Computed values

We ran HSE06@PBE on tetragonal Br4 Cd3 F2 (I4/mmm, no. 139) and found that its computed band-gap energy is 2.81 eV.

When monoclinic Ge1 O6 Si2 (C2, no. 5) is calculated with GW (G0W0@PBE), the computed band-gap energy is 7.83 eV.

When the (001) facet of monoclinic Cu1 Ni1 (C2/m, no. 12) (film 4.2 angstroms in thickness) is calculated with r2SCAN+rVV10, the computed band-gap energy is 0.00 eV.

When the (010) facet of monoclinic Ge1 N4 Si2 (P2_1/m, no. 11) (film 4.4 angstroms in thickness) is calculated with HSE06@PBE, the computed band-gap energy is 1.91 eV.